## adsorbate-free Al(111), recoil ejection of Al from the surface, kick 50° from the outward normal at a random open azimuth to the Al atom, which has 9 Al-Al bonds to the surface and is outermost, 0.83 nm² cell at 0 K
r2SCAN molecular dynamics results
remark: not checked against measurements
estimated asymptotic outward kinetic energy of Al for an initial recoil energy of 6.658 eV: 0.28 eV
estimated asymptotic outward kinetic energy of Al for an initial recoil energy of 7.441 eV: 0.94 eV
estimated asymptotic outward kinetic energy of Al for an initial recoil energy of 9.606 eV: 2.52 eV